DFT results

rev-vdW-DF2 predicts that molybdenum trisulphide (MoS3) (P4/ncc, tetragonal) has a Γ-point frequency of the computational cell's topmost phonon branch of 546.0 cm-1.

SevenNet-0 (machine-learned potential) predicts that intermetallic Hf4Nb4NiPd3 (I4mm, tetragonal) has a Γ-point frequency of the computational cell's topmost phonon branch of 168.5 cm-1 and a ΔH_mix relative to HfNbPd (P4/nmm) and HfNbNi (P4/nmm) of 13.51 meV atom⁻¹.

r2SCAN meta-GGA gives nickel monoxide (NiO) (R-3m, rhombohedral) (-1.5% uniaxial strain along [11-20]) a Γ-point frequency of the computational cell's topmost phonon branch of 522.9 cm-1, a max. atomic spin moment ms of 1.589 μ_B, an E(ε) − E(0) of 1.555 meV atom⁻¹ and a uniaxial normal stress (compression negative) of -3.675 GPa. Measurements on unstrained NiO (rhombohedral, R-3m) find an ordered moment of 2 μB (for Ni, neutron diffraction).

PET-MAD-S 1.6+D3(BJ) (machine-learned potential) predicts that Te4AsP3Cl4 (P3m1) (remark: doubtful: it relaxed to a cell whose proportions differ from the given one's by over 8%) has a Γ-point frequency of the computational cell's topmost phonon branch of 333.2 cm-1 and a ΔH_mix relative to TeAsCl (P3m1) and TePCl (P3m1) of -9.450 meV atom⁻¹.

PET-OMat-S (machine-learned potential) gives yttrium tantalum arsenide (YTaAs) (I4/mmm, tetragonal) a Γ-point frequency of the computational cell's topmost phonon branch of 214.8 cm-1.

HSE06 hybrid DFT gives actinium copper fluoride (AcCuF6) (C2/m, monoclinic) (at 10 GPa) a Γ-point frequency of the computational cell's topmost phonon branch of 640.7 cm-1 and a max. atomic spin moment ms of 1.315 μ_B.

r2SCAN meta-GGA predicts that Rb2ScInBr6 (R-3) has a Γ-point frequency of the computational cell's topmost phonon branch of 221.5 cm-1.

r2SCAN meta-GGA predicts that lithium zinc bromide (Li2ZnBr4) (I-4, tetragonal) has a Γ-point frequency of the computational cell's topmost phonon branch of 328.8 cm-1.

DFT (PBEsol) predicts that KAgNaIrH6 (F-43m) has a Γ-point frequency of the computational cell's topmost phonon branch of 2185 cm-1.

DFT (PBEsol) predicts that intermetallic ZrMn4Cu (F-43m, cubic) has a Γ-point frequency of the computational cell's topmost phonon branch of 311.2 cm-1, a VRH Poisson's ratio of 0.341, an aggregate compressional wave velocity VP of 6.291 km/s, a shear sound speed (polycrystalline) of 3.092 km/s and a θD from the mean sound velocity of 446.0 K.

r2SCAN meta-GGA predicts that Hf3PbO8 (I-42m) has a Γ-point frequency of the computational cell's topmost phonon branch of 699.7 cm-1.

r2SCAN meta-GGA predicts that Mg3HgZn2S2Se4 (P1, triclinic) has a Γ-point frequency of the computational cell's topmost phonon branch of 342.0 cm-1 and a ΔH_mix relative to Mg2ZnSSe2 (Imm2) and Hg2ZnSSe2 (Imm2) of 1.159 meV atom⁻¹.

HSE06 hybrid DFT gives CsNaLiTaS4 (I-4, tetragonal) a Γ-point frequency of the computational cell's topmost phonon branch of 441.7 cm-1 and a ΔH_mix relative to CsNa2TaS4 (I-42m) and CsLi2TaS4 (I-42m) of -8.825 meV atom⁻¹.

r2SCAN meta-GGA predicts that alpha-AlF3 (R-3c) has a Γ-point frequency of the computational cell's topmost phonon branch of 700.3 cm-1.

PET-OMAD-S (machine-learned potential) gives lanthanum indium scandium telluride (LaInSc2Te2) (P4mm, tetragonal) a Γ-point frequency of the computational cell's topmost phonon branch of 261.6 cm-1.

PET-OMat-S (machine-learned potential) predicts that intermetallic IrGa (Pnma, orthorhombic) has a Γ-point frequency of the computational cell's topmost phonon branch of 225.1 cm-1.

DFT (PBEsol) gives La5YMo2O12 (P1) (remark: not the ground state) a Γ-point frequency of the computational cell's topmost phonon branch of 556.2 cm-1 and a ΔH_mix relative to Y3MoO6 (R-3) and La3MoO6 (R-3) of 5.109 meV atom⁻¹.

HSE06 hybrid DFT predicts that aluminum indium tungsten oxide (AlInWO6) (P312, trigonal) has a Γ-point frequency of the computational cell's topmost phonon branch of 869.2 cm-1 and a ΔH_mix relative to Al2WO6 (P-31m) and In2WO6 (P-31m) of 39.82 meV atom⁻¹.

DFT-LDA gives calcium ruthenium hydride (Ca2RuH6) (Fm-3m, cubic) a Γ-point frequency of the computational cell's topmost phonon branch of 1843 cm-1.

r2SCAN meta-GGA gives calcium zinc bismuth nitride (CaZn3Bi2N6) (P1, triclinic) a Γ-point frequency of the computational cell's topmost phonon branch of 641.7 cm-1.

PET-OMAD-S (machine-learned potential) gives tantalum hemicarbide (Ta2C) (P-31m, trigonal) a Γ-point frequency of the computational cell's topmost phonon branch of 688.4 cm-1.

r2SCAN+D3(BJ) gives Al4Se3SCl4 (P3m1, trigonal) a Γ-point frequency of the computational cell's topmost phonon branch of 575.7 cm-1 and a ΔH_mix relative to AlSCl (P3m1) and AlSeCl (P3m1) of 2.015 meV atom⁻¹.

PET-MAD-S 1.6 (machine-learned potential) gives silver gallium telluride (AgGaTe2) (P1, triclinic) a Γ-point frequency of the computational cell's topmost phonon branch of 239.4 cm-1.

DFT (PBEsol) predicts that table salt (NaCl) (P42/mnm, tetragonal) has a Γ-point frequency of the computational cell's topmost phonon branch of 211.5 cm-1.